Simulation summary

PBE run on AlYScN3 in P3m1 finished: Debye characteristic temperature from elastic data = 694.8 K
r²SCAN run on GaIn2P3 in P3m1 finished: Debye characteristic temperature from elastic data = 339.4 K
PBEsol run on LuScO3 in P-3m1 finished: Debye characteristic temperature from elastic data = 353.1 K
PBEsol run on CoH in Fm-3m finished: Debye characteristic temperature from elastic data = 722.9 K
PET-MAD-S 1.6 (machine-learned potential) run on GeSi9C4 in Cm finished: Debye characteristic temperature from elastic data = 732.6 K
GFN1-xTB (tight binding) run on Al3In3P5As in Pmm2 finished: Debye characteristic temperature from elastic data = 306.6 K
LDA run on wurtzite gallium(III) arsenide in P63mc finished: Debye characteristic temperature from elastic data = 339.5 K [observed: GaAs (zincblende, F-43m): Debye temperature 346 K (from elastic constants)]
LDA run on dhcp Al in P63/mmc, started as P63/mmc finished: Debye characteristic temperature from elastic data = 435.9 K [observed: Al (fcc, Fm-3m): Debye temperature 428 K]
r²SCAN run on ordered Hg0.5Zn0.5S0.5Se0.5 in Pmm2 finished: Debye characteristic temperature from elastic data = 207.9 K
SevenNet-l3i5+D3(BJ) (machine-learned potential) run on Hf2SrPbO6 in Pmm2 finished: Debye characteristic temperature from elastic data = 397.1 K
PBEsol run on wurtzite gallium(III) phosphide finished: Debye characteristic temperature from elastic data = 431.8 K [observed: GaP (zincblende, F-43m): Debye temperature 445 K]
PBEsol run on InScO3 in R3c finished: Debye characteristic temperature from elastic data = 511.8 K
PBEsol run on Mg3SSe2 in Imm2 finished: Debye characteristic temperature from elastic data = 269.1 K
PBE+D3(BJ) run on zirconium(IV) telluride in P-3m1 finished: Debye characteristic temperature from elastic data = 209.8 K
r²SCAN run on infinite-layer CuCaO2 finished: Debye characteristic temperature from elastic data = 572.4 K
EAM (force field) run on hcp nickel finished: Debye characteristic temperature from elastic data = 428.5 K [observed: Ni (phase not stated): Debye temperature 375 K (100 to 300 K, calorimetric, chosen to fit specific heat at 100-300 K)]
PBEsol run on NbHfN2 in P-6m2 finished: Debye characteristic temperature from elastic data = 588.3 K
PET-MAD-S 1.6 (machine-learned potential) run on In5P4As in R3m finished: Debye characteristic temperature from elastic data = 269.1 K
PW91 run on trimagnesium diphosphide in P-3m1 finished: Debye characteristic temperature from elastic data = 432.2 K
GFN1-xTB (tight binding) run on ordered Sn0.2Si0.8 in C2/m finished: Debye characteristic temperature from elastic data = 393.3 K
PET-OMat-S+D3(BJ) (machine-learned potential) run on ordered GaP0.5As0.5 in Pmn21 finished: Debye characteristic temperature from elastic data = 363.6 K
PBE run on awaruite (FeNi3) finished: Debye characteristic temperature from elastic data = 496.5 K [observed: FeNi3 (phase not stated): Debye temperature 400 K (calorimetric, approximate value, specific heat)]
GFN1-xTB (tight binding) run on ordered Sn0.125Si0.875 in Pmm2 finished: Debye characteristic temperature from elastic data = 439.7 K
PBE run on Ga2InAs3 in Imm2, at the lattice parameters of InGa2P3 finished: Debye characteristic temperature from elastic data = 293.2 K
PBE+D4 run on ordered In0.5Ga0.5N in P3m1 finished: Debye characteristic temperature from elastic data = 454.9 K
PBEsol run on SrNa4Se2I2 in P4/mmm finished: Debye characteristic temperature from elastic data = 133.8 K
MACE-MPA-0 (machine-learned potential) run on CoLa2O4 in Cmmm (remark: not the ground state) finished: Debye characteristic temperature from elastic data = 394.5 K
LDA run on Sn2AgIrHf2 in R3m finished: Debye characteristic temperature from elastic data = 278.8 K
PBE run on AlTaO4 in Cmmm finished: Debye characteristic temperature from elastic data = 619.8 K
PBEsol run on BeInN in P21/c finished: Debye characteristic temperature from elastic data = 415.7 K
r²SCAN+D3(BJ)-ATM run on HfZrO4 in Pmmn finished: Debye characteristic temperature from elastic data = 434.0 K
r²SCAN run on FeB-type titanium monosilicide in Pnma finished: Debye characteristic temperature from elastic data = 671.1 K